Calculated properties

(101)-oriented tetragonal Zn$_{2}$CuY$_{3}$ surface (P4/mmm), thickness t = 13.2 Å | r2SCAN | surface energy: 1.39 J/m²
(101)-oriented tetragonal Bi$_{2}$Ti surface (I4/mcm), thickness t = 11.2 Å | optB86b-vdW (remark: doubtful: it includes the strain energy of another functional's geometry) | surface energy: 0.90 J/m²
cubic CuAl$_{2}$O$_{4}$ (copper aluminate) (Fd-3m) | TASK | density of states within about 0.4 eV of the Fermi level: 0.430 states/eV per atom | spin polarisation near the Fermi level: -98.05 % | largest spin moment on one atom: 0.676 μB
RhCu2In (I-4m2), (100) surface, 5.8 Å film | HSE06 | density of states within about 0.2 eV of the Fermi level: 0.257 states/eV per atom
Ni3PtSi4Ge4 (I4/mmm) | r2SCAN | volume: 14.9 Å³ per atom
AgFe$_{2}$S$_{3}$, slab model of the (001) surface, ca. 11 Å thick | PBEsol | lattice constant a: 6.165 Å | lattice constant b: 6.239 Å | mean distance to the nearest neighbour: 2.169 Å | height between the outermost atoms: 9.313 Å
RbSbS2 (P-1), (010) surface, 9.2 Å film | vdW-DF-cx | electron affinity: 2.75 eV
TiTa2 (I4/mmm), (110) surface, 13.9 Å film | PBEsol+SOC | calculated band gap: 0.00 eV
tetragonal CoRb$_{2}$F$_{4}$ (I4/mmm) | PBEsol+DMFT | calculated band gap: 6.24 eV
tetragonal NiRh$_{2}$Sc (P4/mmm) | HSE06 | density of states within about 0.4 eV of the Fermi level: 0.712 states/eV per atom
WRh2 (Fmmm) | HISS+SOC | calculated band gap: 0.00 eV
(100)-oriented monoclinic SnAuAs surface (C2), thickness t = 6.7 Å | r2SCAN | mean distance to the nearest neighbour: 2.533 Å | distance between the film's outermost nuclei: 4.420 Å | shortest distance between two atoms: 2.464 Å
(100)-oriented perovskite gadolinium nickelate surface (Pnma), thickness t = 5.5 Å | PBEsol | surface energy: 1.25 J/m²
YbHg (Pm-3m), (110) surface, 15.6 Å film | r2SCAN | surface energy: 0.87 J/m²
(100)-oriented tetragonal NiPtW surface (I4mm), thickness t = 4.1 Å | PBEsol | work function: 4.80 eV
orthorhombic ordered Sc$_{0.5}$In$_{0.375}$Al$_{0.125}$N (Pmm2) | M05-2X | calculated widest gap near the Fermi level: 4.491 eV | calculated gap between filled and empty levels: 4.491 eV